crystal, space group, system, method, work function [eV]
ZrZn3, #194, "(0001)-oriented surface, 4.3 Å thick film", r²SCAN, 4.41
ZrIn2, #141, "(0 0 1)-oriented surface, 13.6 Å thick film", PBEsol, 3.89
ScHf2Si2, #127, "(1 0 0)-oriented surface, 14.0 Å thick film", LDA, 3.92
Sc3TeSe, P21/m, "(010) surface, 7.8 Å film", HSE06, 3.41
In4GeS3, Pmmn, "(100) surface, 11.1 Å film", r²SCAN, 3.78
TiNbCN, C2/m, "(110) surface, 7.8 Å film", r2SCAN+rVV10, 3.20
Mn3Ga2Al2, C2/m, "(100) surface, 12.1 Å film", N12, 4.17
Ti5RhPd4, #123, "(1 1 0)-oriented surface, 8.0 Å thick film", r2SCAN+D3(BJ), 4.16
α-Nb2C, #62, "(0 1 0)-oriented surface, 9.2 Å thick film", r²SCAN, 3.30
SrTl, -, "film, in (110) orientation,, with a thickness of about 8 Å", HSE06, 3.24
Pt2Sn5, -, "film, in (10-11) orientation,, ca. 8 Å thick, outermost tin exchanged for germanium", r²SCAN, 4.45
InTe, #140, "(1 0 1)-oriented surface, 10.8 Å thick film", WC, 4.23